{"compound": "H-covered Si(110) with one adatom bound to each topmost Si", "system": "etch step I2(g) → I (on the site's neighbour I) + I (on the site's neighbour Si), with the surface's Si-Si (the named bond) parted (the first reaction of I2 near the Si-Si chain bond of (*Si)(*SiH)SiI2; once the site has reacted with 1 HI), 1.25 nm² surface cell", "method": "transition-state theory on r²SCAN+rVV10", "remark": "this method missed its lab check on barriers; a barrierless path may exist; a lower path may exist; another bond may react more easily", "log10 of the rate of crossing the barrier in s⁻¹ (from the gas at 1 Torr, per free site, 25 °C)": -8.4, "log10 of the rate of crossing the barrier in s⁻¹ (from the gas at 1 Torr, per free site, 250 °C)": -3.8, "log10 of the rate of crossing the barrier in s⁻¹ (from the gas at 1 Torr, per free site, 600 °C)": -1.2, "log10 of the rate constant of crossing the barrier in s⁻¹ (from the adsorbed state, 25 °C)": -7.6, "log10 of the rate constant of crossing the barrier in s⁻¹ (from the adsorbed state, 250 °C)": 1.2, "log10 of the rate constant of crossing the barrier in s⁻¹ (from the adsorbed state, 600 °C)": 5.9}
{"compound": "GB diffusion of Ti in the Σ5 (210)[001] symmetric tilt GB of fcc Rh", "method": "RPBE", "remark": "the same calculation in r2SCAN missed its lab check", "migration barrier of the pair of substitutional Ti and a vacancy on Rh sites (along [001]) [eV]": 1.05, "migration barrier of the pair of substitutional Ti and a vacancy on Rh sites (along [1-20]) [eV]": 1.33, "migration barrier of the Ti interstitial or interstitialcy (along [001]) [eV]": 0.88, "migration barrier of the Ti interstitial or interstitialcy (along [1-20]) [eV]": 1.13}
{"compound": "m-ZrO2(001) (bare, reconstructed)", "system": "recoil ejection of Zr from the surface, PKA: Zr with 5 Zr–O bonds to the surface, depth from topmost atom: 0.92 Å, E_PKA = 12.57 eV, direction: outward normal, cell: 1.07 nm², temperature: 0 K, one trajectory", "method": "r²SCAN molecular dynamics", "remark": "may be off, as the trajectory didn't conserve energy well", "gain in potential energy (at 110.25 fs) [eV]": 9.23, "gain in potential energy (at 140.15 fs) [eV]": 9.77, "gain in potential energy (at 174.64 fs) [eV]": 9.92, "gain in potential energy (at 220.82 fs) [eV]": 10.23}
{"compound": "GaSb-I", "system": "Sn incorporated on the Sb sublattice, defects of charge -1 at 1×10²⁰ cm⁻³, 300 K, single-mode relaxation time approximation, no scattering by free electrons or holes", "method": "r²SCAN + T-matrix and Boltzmann transport", "remark": "this method missed its lab check on dopants that give free carriers; the defect's scattering is probably a little low", "phonon frequency (below which 50% of the heat is carried) [THz]": 1.1, "phonon mean free path (below which 50% of the heat is carried) [nm]": 610}
{"compound": "α-cristobalite SiO2(101) with 4.9 single silanols per nm²", "system": "O atom (in C2H6ClO3Si; bonded to 2 O) of the adsorbed product of the step O-SiMe2Cl* + O3 → O-SiMeCl(OOOMe)* (earlier: SiMe2Cl2 binds at O-H and loses Cl as HCl), coverage 0.61 per nm²", "method": "r²SCAN ΔSCF on r²SCAN+rVV10 geometries", "remark": "not checked against measurements; the product may have lower forms; less sure, as electrons probably drifted into a level that the hole pulls down", "core-level O 1s binding-energy shift (relative to O bonded to 2 O in gaseous O3) [eV]": -6.37, "final-state (screening) part of the O 1s shift (relative to O bonded to 2 O in gaseous O3) [eV]": -2.22}
{"compound": "In2O3 in the amorphous state", "system": "In atom (bonded to 5 O; 2.82 Å from the defect) at an O vacancy with one H 3.3 Å away (charge -1; as H on metal; the missing O was bonded to 3 In; the metals nearest to the vacant site are In at 1.4 Å, In at 1.9 Å, In at 2.3 Å, In at 3.1 Å and In at 3.8 Å)", "method": "r2SCAN", "remark": "such values missed their lab check, which had only other elements; a learned potential made the glass; metals trap two of the electrons, and in HSE06 such forms are almost never as stable as charge +1", "quadrupole coupling C_Q of ¹¹⁵In [MHz]": 257, "field-gradient asymmetry η": 0.05}
{"compound": "alpha-Al2O3", "space_group": "R-3c", "system": "Ta at an interstitial site, charge +1, spin 1, about S6 symmetry, nucleus: Al with 6 O at 1.82 to 2.01 Å, 2.87 Å from the atom with the most spin, mean of 6 alike", "method": "DD-PBE0 on HSE06 geometries", "remark": "the isotropic part lacks core polarization", "isotropic ²⁷Al hyperfine coupling a [MHz]": 1.80, "axial ²⁷Al hyperfine coupling b (A∥ = a + 2b) [MHz]": 0.65}
{"compound": "amorphous ternary oxide containing indium and zinc in a mole ratio of 1 to 3", "system": "O atom (of a hydroxyl; neighbours Zn at 2.01 Å (which has 4 O), Zn at 2.01 Å (5 O), Zn at 2.04 Å (4 O); H at 0.971 Å; 0.97 Å from the defect) at interstitial H (charge +1; as a hydroxyl; nearest metals Zn at 2.2 Å, Zn at 2.3 Å, Zn at 2.5 Å, Zn at 2.7 Å and Zn at 2.7 Å)", "method": "r²SCAN with a full core hole", "remark": "such values missed their lab check; a learned potential made the glass", "shift of the onset of the O K-edge absorption (relative to the same atom without the defect) [eV]": 1.68, "shift of the centroid of the O K-edge absorption (relative to the same atom without the defect) [eV]": 0.80}
{"compound": "aqueous conversion of [WOF3(OH)(H2O)]⁻ (distorted octahedral, doublet) to [WOF3(OH)]⁻ (trigonal bipyramidal, doublet)", "system": "water in the balanced reaction taken as liquid", "method": "r²SCAN-D4/SMD//B3LYP-D4 with no outer waters", "remark": "not checked against measurements", "standard Gibbs energy change at 25 °C [kJ/mol]": 3.8}
{"compound": "As3≡Ga• dangling bond near the Al2O3/In0.5Ga0.5As(110) interface", "system": "1.2 Å into the In0.5Ga0.5As from interface 1, the upper (110) face of In0.5Ga0.5As against Al2O3, total charge 0, reaction: Ga• + NH3 → Ga-NH2 + H", "method": "HSE06 + transition-state theory with a kT/h prefactor", "remark": "one path at one site in one model; the dangling bond's spin starts on another atom; the released atom ends up bonded, not free; not checked against measurements", "log10 of the zero-point-corrected forward rate per second (at 125 °C)": 0.9, "log10 of the zero-point-corrected forward rate per second (at 400 °C)": 6.0, "log10 of the zero-point-corrected reverse rate per second (at 125 °C)": -9.2, "log10 of the zero-point-corrected reverse rate per second (at 400 °C)": 0.1}
{"compound": "2H-MoS2", "system": "H at an interstitial site next to Se incorporated on the S sublattice, 2H polytype, experimental lattice constants, charge state -1", "method": "r2SCAN", "Bader charge of Mo (mean over 2 atoms 4.1 Å from the defect's centre) [e]": 1.21, "Bader charge of S (mean over 2 atoms 4.4 Å from the defect's centre) [e]": -0.63, "Bader charge of Mo (one atom 4.9 Å from the defect's centre) [e]": 1.23, "Bader charge of S (one atom 5.6 Å from the defect's centre) [e]": -0.66, "Bader charge of Mo (one atom 5.7 Å from the defect's centre) [e]": 1.16, "Bader charge of S (mean over 2 atoms 5.8 Å from the defect's centre) [e]": -0.65}
{"compound": "O_i at the a-SiO2/a-InGaZnO4 interface (model no. 2)", "system": "in InGaZnO4 (amorphous), d = 4.0 Å from interface 2, bonded neighbours 2 In + 1 Zn and 2 In + 1 Zn in charge states +1 and -2, respectively", "method": "r2SCAN", "remark": "one site in one model; the glass itself may hold the carrier; the defect moves or rebonds away from this site; the same calculation in HSE06 missed its lab check", "transition level above valence band of amorphous InGaZnO4 (+1/0) [eV]": 0.26}
{"compound": "Si0.5Ge0.5(100)-(2×1), with one Cl on each dimer atom", "system": "surface Ge atom (bonded to Cl, Si and Ge, and to C of the adsorbate; 2.0 Å below the adsorbate-free surface's top heavy atom) beside reacted C2H4 (inserted into a surface Ge-Si bond), coverage 0.82 per nm²", "method": "HSE06 ΔSCF on r²SCAN+rVV10 geometries", "remark": "one random arrangement of the alloy; a 3p hole stands in for the 3d one; other products may be lower", "core-level Ge 3d5/2 binding energy (from the vacuum level of the adsorbate-free surface, calibrated to one measured line) [eV]": 35.73, "core-level Ge 3d5/2 binding-energy shift (relative to the substrate's own line) [eV]": 0.62}
{"compound": "Al diffusion along the Σ17 (530)[001] symmetric tilt grain boundary in bcc Mo", "method": "PBEsol", "remark": "the same calculation in r2SCAN missed its lab check", "energy of the substitutional Al above the most stable state of Al there [eV]": 0.00, "energy of the pair of substitutional Al and a vacancy on Mo sites above the most stable state of Al there [eV]": 1.34, "energy of the Al interstitial or interstitialcy above the most stable state of Al there [eV]": 1.14}
{"compound": "bare tetragonal SrTiO3(001), TiO2-ended", "system": "ordered monolayer of the sulfonic acid C12H26O3S (R-SO3H → RSO3* + H*, R = dodecyl, H* on a surface anion)", "method": "BEEF-vdW on rev-vdW-DF2 geometries", "remark": "this kind of calculation missed its lab check", "packing density with the lowest energy per molecule (out of 2.2, 3.3 and 4.95) [molecules/nm²]": 3.30}
{"compound": "a-InGaZnO (In:Ga:Zn = 1:3:2)", "system": "O atom (bonded to 2 Ga and 1 Zn; 2.76 Å from the defect) (the higher in shift of 2 such) at an O vacancy (charge 0; the missing O was bonded to 1 In and 2 Ga; nearest metals Ga at 1.6 Å, Ga at 1.8 Å, In at 2.5 Å, Ga at 3.0 Å and Zn at 3.2 Å)", "method": "r2SCAN", "remark": "not checked against measurements; a learned potential made the glass; with the core hole its sign may differ", "initial-state O 1s binding-energy shift (relative to its element's mean in the defect-free film) [eV]": 0.36, "initial-state O 1s binding-energy shift (relative to the same atom without the defect) [eV]": 0.21}
{"compound": "an adlayer of atomic N on Al/Cu-terminated θ-CuAl2(101)", "system": "1.41 nm² cell", "method": "r²SCAN+rVV10//rev-vdW-DF2", "remark": "not checked against measurements; the surface itself rearranges", "mean formation energy per adsorbate (0.7 per nm², against N2(g)) [eV]": -1.30, "mean formation energy per adsorbate (4.3 per nm², against N2(g)) [eV]": -1.20, "mean formation energy per adsorbate (6.4 per nm², against N2(g)) [eV]": -1.19}
{"compound": "O vacancy with 2 N in place of 2 O beside it near the interface of amorphous SiO2 on β-Ga2O3(-201)", "system": "at a depth of 1.0 Å inside the β-Ga2O3, measured from interface 1", "method": "HISS", "remark": "one site in one model; a metastable level in HSE06; the same calculation in HSE06 missed its lab check", "transition level above valence band of β-Ga2O3 (-1/-2) [eV]": 4.80}
{"compound": "the reaction HfCp2(NH)Cl2* → Hf(HCl)Cp2NCl* on Hf/N-terminated HfN(100)", "method": "rev-vdW-DF2", "remark": "this method puts whole depositions too far uphill", "reaction energy (each species adsorbed separately) [eV]": 2.62}
{"compound": "Pb adatom on a free-standing h-BN monolayer with a 21.8° 5-7 grain boundary with N-N bonds", "system": "adatom arriving from the upper side, at its relaxed position, 96-atom periodic layer", "method": "HSE06+rVV10 on r²SCAN+rVV10 geometries", "remark": "the cell has a second, opposite boundary", "highest filled level relative to the vacuum (on the atom's side) [eV]": -5.61, "lowest empty level relative to the vacuum (on the atom's side) [eV]": -2.73}
{"compound": "HfZrO4", "space_group": "Pc", "system": "F on O's site next to Ti on Hf's site, polar orthorhombic phase, Hf and Zr in alternate (001) planes, charge 0, spin 1/2, on the O site with 2 Hf and 1 Zr at a mean 2.11 Å, about C1 symmetry, nucleus: Zr with 7 O at 2.04 to 2.25 Å, 3.35 Å from the atom with the most spin", "method": "r²SCAN on HSE06 geometries", "remark": "hardly checked against measurements for such a metal; the isotropic part is numerically unsure by about 3 MHz; the isotropic part lacks core polarization; in a test radical the isotropic part was over 25% off the all-electron value", "isotropic ⁹¹Zr hyperfine coupling a [MHz]": -6.29}
{"compound": "5-atom platinum nucleus on the clean NiAl(110) surface", "system": "unreacted adsorbed state", "method": "r²SCAN+rVV10", "remark": "this method missed its lab check; a larger cell may hold a lower, longer shape; rests on an intact structure that is metastable against reacting with the surface", "energy of the heaped or upright form less the flat-lying form [eV]": 1.19}
{"compound": "wurtzite-structure GaN containing 4.17 at.% magnesium and 4.17 at.% germanium relative to total cations", "system": "zero external stress, single Ga44Mg2Ge2N48 SQS cell, concerted ferroelectric switching via layered hexagonal geometry", "method": "r²SCAN+rVV10", "remark": "this method missed its lab check; real films switch at far lower fields", "intrinsic coercive field from the path's steepest slope (forward) [MV/cm]": 41.2, "intrinsic coercive field from the path's steepest slope (backward) [MV/cm]": 41.4}
{"compound": "wurtzite ZnO with In on 12.5% of the cation sites and compensating vacancies on 6.25% of the cation sites", "system": "stress-free, one quasi-random Zn39In6O48 cell, lowest unconstrained path found for polarization reversal in 48 formula units", "method": "r²SCAN+rVV10", "remark": "not checked against measurements", "switching barrier [meV per formula unit]": 43.2}
{"compound": "an O vacancy near the interface of amorphous HfO2 on amorphous Al2O3", "system": "1.9 Å into the amorphous HfO2 from interface 1, at a site bonded to 3 Hf", "method": "HISS", "remark": "one site in one model; shallow levels aren't counted; the defect moves or rebonds away from this site; a lower structure may be missing", "stable charge with the Fermi level at the VBM of amorphous HfO2 [e]": 2, "stable charge with the Fermi level at the CBM of amorphous HfO2 [e]": -2}
{"compound": "MgF2(110)", "system": "reaction Mg(OiPr)* + F* → Mg vacancy + MgF(OiPr)(g) at a top Mg atom (originally bonded to 5 F), 1.58 nm² cell", "method": "HSE06-D3(BJ)//r²SCAN+rVV10", "remark": "not checked against measurements", "desorption energy of the etch product [eV]": 6.30}
{"compound": "gas-phase dissociative ionization e⁻ + P(NEtMe)2(OH) → P(NEtMe)(OH)⁺ + NEtMe + 2 e⁻", "method": "ωB97M-V//ωB97X-D3(BJ)", "remark": "not checked against measurements", "thermochemical threshold energy at 0 K [eV]": 8.84}
{"compound": "reaction TiCpCl3* → TiCl3* + (Cp)* on Al-terminated Al3Ti(110) precovered with 17.1 Al per nm²", "system": "surface cell area 1.4 nm²", "method": "rev-vdW-DF2", "remark": "this method missed its lab check on clean surfaces' barriers; the barrier may be too high, as the path starts above the reactants' lowest state; DFT didn't follow the whole path", "activation barrier from the adsorbed reactant [eV]": 1.36, "energy of the transition state relative to the gas-phase reactant [eV]": 0.59}
{"compound": "HF/H3O⁺-driven Si-O bond-breaking step of Si(OH)2-O within the strained SiO2 model ring Si(OH)2O(SiH2O), in water", "system": "1 M pre-complexed etchant, +3 explicit H2O, associative route, alternative to the lowest route found", "method": "r²SCAN-D4/SMD//B3LYP-D4", "remark": "this method missed its lab check", "Gibbs energy barrier at 25 °C (largest rise from the reactants or any minimum reached first) [kJ/mol]": 34.3}
{"compound": "clean GaAs(110) surface", "system": "etch step (*AsH)(*Br)2GaBr → the surface without it + GaBr3(g) (GaBr3 leaving; once the site has reacted with 3 HBr), 1.35 nm² surface cell", "method": "r²SCAN+rVV10", "zero-point correction to the reaction energy (to the separated products) [eV]": -0.02}
{"compound": "a single N adatom on Ir(100)", "method": "r²SCAN+rVV10", "remark": "this method missed its lab check on barriers", "hopping diffusion barrier in the easiest direction [eV]": 0.218}
{"compound": "a 6-atom Au cluster on monolayer 1T-SnS2", "system": "unreacted with the surface", "method": "HSE06+D3(BJ)//r²SCAN+rVV10", "remark": "the same calculation in r2SCAN+rVV10 missed its lab check", "energy of the heaped or upright form less the flat-lying form [eV]": 0.12}